Task: estimate the r2SCAN meta-GGA result for intermetallic TiTaCrMn (space group F-43m).
Answer: magnetic moment at the Ti site -0.45 Bohr magnetons, magnetic moment at the Ta site -0.34 Bohr magnetons, magnetic moment at the Cr site 1.68 Bohr magnetons and magnetic moment at the Mn site 1.04 Bohr magnetons

Q: What does r2SCAN+U give for the barium copper titanium fluoride Ba₂CuTi₂F₁₄ (space group C2/c)?
A: The magnetic moment at the Cu site is 0.78 Bohr magnetons.

Task: estimate the r2SCAN meta-GGA result for the gallium vanadium molybdenum sulfide GaVMo₃S₈ (space group R3m).
Answer: magnetic moment at the V site 1.16 Bohr magnetons and magnetic moment at the Mo site 0.18 Bohr magnetons

Task: estimate the r2SCAN+rVV10 result for CsKNbCl6 (space group P-31c).
Answer: magnetic moment at the Nb site 0.64 Bohr magnetons

Task: estimate the r2SCAN+U result for CoAmO3 (space group C2/m).
Answer: magnetic moment at the Am site 5.47 Bohr magnetons

Q: What does r2SCAN+U give for KPuO₂(NO₃)₃ (space group C2/c)?
A: The magnetic moment at the Pu site is 1.63 Bohr magnetons.

Task: estimate the r2SCAN meta-GGA result for intermetallic YMo₂Fe₅Co₅ (space group P-1).
Answer: magnetic moment at the Y site -0.25 Bohr magnetons and magnetic moment at the Mo site -0.19 Bohr magnetons

Q: What does r2SCAN meta-GGA give for intermetallic ScNbMn₄ (space group R3m)?
A: The magnetic moment at the Sc site is -0.33 Bohr magnetons and the magnetic moment at the Nb site is -1.13 Bohr magnetons.

Q: What does r2SCAN meta-GGA give for CaRhTeO₆ (space group P-31c)?
A: The magnetic moment at the Rh site is 0.51 Bohr magnetons.

Task: estimate the r2SCAN meta-GGA result for the barium europium niobium oxide Ba₂EuNbO₆ (space group C2/c).
Answer: magnetic moment at the Eu site 5.92 Bohr magnetons

Task: estimate the r2SCAN meta-GGA result for VMn4Ga3 (space group P4/mmm).
Answer: magnetic moment at the V site -1.96 Bohr magnetons

Task: estimate the r2SCAN+rVV10 result for the potassium lanthanum vanadium sulfide KLaVS₄ (space group P-1).
Answer: magnetic moment at the V site 0.83 Bohr magnetons

Q: What does r2SCAN meta-GGA give for Ti₂Co₂IrPtAl₂ (space group P-4m2)?
A: The magnetic moment at the Ir site is 0.08 Bohr magnetons and the magnetic moment at the Pt site is -0.04 Bohr magnetons.

Q: What does r2SCAN meta-GGA give for Pu2MnH6 (space group Fm-3m)?
A: The magnetic moment at the Mn site is -0.28 Bohr magnetons.

Task: estimate the r2SCAN meta-GGA result for NaYbMo2O8 (space group I-4).
Answer: magnetic moment at the Yb site 0.94 Bohr magnetons

Q: What does r2SCAN+rVV10 give for the potassium yttrium neptunium sulfide K₄Y₃NpS₈ (space group R-3m)?
A: The magnetic moment at the Np site is 3.61 Bohr magnetons.